- clean NiAl(110) surface, reaction Hf(NMe2)4 → C8H23HfN4* + H* (by C-H scission; Hf(NMe2)4 = tetrakis(dimethylamido)hafnium) at a full inhibitor layer of aniline (bound by aniline → C6H6N* + ½ H2; 4.3 per nm²), less one molecule per cell,, 0.92 nm² cell, gas at 10 Pa: transition-state theory on optB88-vdW//r2SCAN+rVV10 (remark: not checked against measurements; with estimated vibrations) log10 of the probability of reaction per gas-surface collision at 250 °C -14.5
- amorphous InGaZnO4 of low density (4.75 g/cm³), O atom (bonded to 1 In and 2 Ga; 3.21 Å from the defect) at interstitial H (charge +1; as a hydroxyl; nearest metals In at 2.5 Å, In at 2.6 Å, In at 2.7 Å, Zn at 2.9 Å and Ga at 3.2 Å): r2SCAN (remark: such values missed their lab check; a learned potential made the glass) nuclear quadrupole coupling constant C_Q of ¹⁷O 5.22 MHz, electric field gradient asymmetry parameter 0.42
- Ni in place of one Si atom 3.1 Å below the Ni-terminated δ-Ni2Si(100) surface, axes b < a < c: rev-vdW-DF2 height h of Ni above the top atoms of the bare surface -3.07 Å, Ni off-centering distance 0.03 Å, interatomic distance between Ni and the closest other Ni 2.33 Å, partial charge on Ni from Bader analysis -0.06 e, greatest distance moved by a host atom 0.20 Å
- reaction Mo((CH3)3CN)2(N(CH3)2)* → Mo((CH3)3CN)2* + N(CH3)2* on Mo(110): RPBE//rev-vdW-DF2 energy barrier for the surface reaction from the adsorbed initial state 0.41 eV
- bare C54-TiSi2(001), N atom (bonded to 2 C and Si, and to Ti of the surface) of intact adsorbed SiMe2(NMe2)2, coverage 0.64 per nm²: r2SCAN ΔSCF on r2SCAN+rVV10 geometries (remark: not checked against measurements; the thin slab distorts; the surface is metastable, as it has a lower form; the hole is probably overscreened in this small cell) vacuum-referenced N 1s binding-energy shift (work function of the adsorbate-free surface added) vs. gas-phase SiMe2(NMe2)2 (N bonded to 2 C and Si) 0.07 eV, final-state (screening) part of the N 1s shift (relative to N bonded to 2 C and Si in gaseous SiMe2(NMe2)2, after adding the adsorbate-free surface's work function) -2.08 eV
- In-Ga-Zn oxide (amorphous, 5:1:3 metal atomic ratio), O atom (bonded to 1 In, 1 Ga and 2 Zn; 3.85 Å from the defect) at interstitial H (charge -1; as a hydroxyl; nearest metals Zn at 2.4 Å, In at 2.5 Å, In at 2.6 Å, In at 2.9 Å and In at 3.1 Å): r2SCAN (remark: not checked against measurements; a learned potential made the glass; it may ionize in a larger cell; metals trap two of the electrons, and in HSE06 such forms are almost never as stable as charge +1; includes a lasting rearrangement of the glass; without the cell's charged background, about 0.2 eV higher per unit of positive charge; with the core hole its sign may differ) initial-state chemical shift of the O 1s binding energy from its mean in the defect-free film -0.14 eV, O 1s binding energy shift in the initial-state approximation, relative to the same atom without the defect 0.17 eV
- m-hafnia, magnesium substitutional on hafnium, charge -2, C1 symmetry, atom: the defect's Mg, with 7 O as neighbours: PBEsol at r2SCAN's lattice largest wavenumber from the one-atom partial Hessian (rest of the lattice frozen) 308 cm⁻¹
- NbO(NH$_2$)⁻ + NH$_2$ channel of dissociative attachment to NbO(NH$_2$)$_2$ in the gas phase: PBE0-D3(BJ)//ωB97X-D3(BJ) (remark: not checked against measurements; a ground state's spin is unsure) thermochemical threshold E$_{th}$(0 K) 3.42 eV
- TiO$_2$:Ga,H (rutile, 2 Ga_Ti + 2 H_i in 8 f.u.), lowest arrangement found, stress-free, space group P1, the ideal rutile cell's axes a ≤ b, single domain at 0 K and fixed strain: r2SCAN+rVV10 with PBEsol's Born charges and ε∞ (remark: this method missed its lab check; undoped rutile TiO2 comes out much too soft) effective dielectric constant along the c axis over a ±1 MV/cm field range 82.9, ΔP$_c$ at 1 MV/cm (E ∥ c, stiffer sense) 7.09 μC/cm2, capacitive energy density on charging to 1 MV/cm along +c or −c, whichever is dielectrically stiffer 3.47 J/cm³, P$_{ind}$ (1 MV/cm, c axis, softer polarity) 7.41 μC/cm2, energy storage density at 1 MV/cm in the softer direction along the c axis 3.69 J/cm³
- Ca-doped tetragonal (P42/nmc) HfO$_2$ with Ca on 3.12% of cation sites and compensating vacancies on 1.56% of O sites, clamped to the polar phase's (001) plane at -3% biaxial strain, in its own lowest orientation, one quasi-random Hf31CaO63 cell: LDA (remark: not checked against measurements) tr(ε$_∞$)/3 5.17
- orthorhombic zirconium disilicide (ZrSi$_2$) (Cmcm), Zr_Si–V_Si defect complex: RPBE (remark: the same calculation in r2SCAN missed its lab check on diffusion in compounds) activation energy for migration along [001] 1.90 eV, Q∥c (formation plus migration), stoichiometric crystal at 300 °C 5.84 eV
- α-germanium, monovacancy, in its lowest form at each charge: HSE06 (remark: the spin is unsure) minimum eigenvalue of the elastic dipole tensor P(q = -2), electron chemical potential at the VBM (positive for a defect that expands the host) -10.7 eV, intermediate principal value of the force dipole tensor (elastic dipole, positive for dilation of the crystal) in the -2 charge state, E$_F$ at the valence band top -10.7 eV, largest principal elastic dipole component, q = -2, Fermi level referenced to and set at the VBM (positive sign for lattice dilation) -3.4 eV
- gaseous AlMe(OMe), name: methoxo(methyl)aluminium: ωB97X-D3(BJ) centre-to-ligand Al–C distance 1.968 Å, d(Al–O) 1.698 Å, C-Al-O bond angle 115 deg
- cubic indium(III) oxide, strontium substitutional on indium, S6-symmetric In site, charge -1, no free-carrier scattering, 1e20 defects/cm³: PBEsol (partly with r2SCAN force constants) + T-matrix and Boltzmann transport (remark: the same calculation in r2SCAN missed its lab check on dopants that give free carriers; the defect's scattering is probably a little low) κ$_L$ (300 K, defect IFC perturbation only) 11.2 W/(m·K)
- amorphous Si$_3$N$_4$ with 4.3×10¹⁴ cm⁻² NH$_2$ and 4.3×10¹⁴ cm⁻² NH, reaction N-H* + Hf(NMe2)4 → N-Hf(NMe2)3* + HNMe2 (Hf(NMe2)4 = tetrakis(dimethylamido)hafnium) at a full inhibitor layer of methanesulfonic acid (bound by MeSO3H + NH2* → CH3SO3* + NH3; 3.4 per nm²), less one molecule per cell,, 1.16 nm² cell: r2SCAN+rVV10 (remark: not checked against measurements; its edge-sharing tetrahedra may be unusually reactive; one patch of a glass that a learned potential made; the slab has a lower form) TS energy relative to separated reactants 0.25 eV, surface reaction barrier starting from the adsorbed state 1.27 eV, increase in TS energy caused by the inhibitor, relative to the uninhibited surface, each at its best site 1.16 eV, reaction energy from the separated reactants to the adsorbed products -0.06 eV, E(separated products) − E(separated reactants) -0.30 eV
- amorphous In-Ga-Zn oxide (In:Ga:Zn = 2:1:2), O atom (neighbours Ga at 1.85 Å (which has 4 O), Ga at 1.93 Å (5 O), In at 2.23 Å (5 O); 2.57 Å from the defect) at an O vacancy (charge 0; the missing O was bonded to 1 In, 1 Ga and 1 Zn; nearest metals Zn at 1.7 Å, In at 1.8 Å, Ga at 2.4 Å, Zn at 2.9 Å and In at 3.2 Å), 1 eV broadening, energy scale calibrated to ZnO's measured peak: r2SCAN with half a core hole (remark: not checked against measurements; a learned potential made the glass) maximum cross-section σ$_{max}$ of the 1st of 4 O K-edge absorption peaks 1.22 Mb, σ$_{peak}$ (O K-edge, 2nd of 4 peaks) 0.95 Mb, photoabsorption cross-section σ at the 3rd of 4 O K-edge peaks 0.67 Mb, O K-edge absorption cross section at the 4th of 4 peaks 0.62 Mb